Ti6WO15 in P21/m, No. 11 / r2SCAN+rVV10 / mass density 4.68 g/cc / energy above the convex hull of competing phases 28 meV atom⁻¹ / atomization energy per atom 6.83 eV/atom
TbNi3GaB in P6/mmm / revTPSS / atomic volume 13 Å³ per atom
TmRh2Ge2 in I4/mmm, No. 139 / DFT (r2SCAN) / formation energy -0.9 eV/atom
ordered Ta1.5Nb0.5Si in Cmmm, No. 65, (113) surface plane / DFT (PBEsol) / surface energy γ 2.8 J m⁻²